First-principles data

Crystal, Case, Method, Clamped-ion term e33^(0) [C/m2], Internal-strain part of the piezoelectric stress constant e33 [C/m2], C33 at fixed internal atomic coordinates [GPa]
"Si- and Ce-codoped o-HfO2 (Pca2₁), Si at 6.25% and Ce at 6.25% of the cation sublattice", "cell and ions relaxed to zero stress, single Hf28Si2Ce2O64 SQS cell, single-domain state, 1 along the long axis, 3 along P measured from the fluorite phase", r2SCAN+rVV10, 0.53, -2.60, 451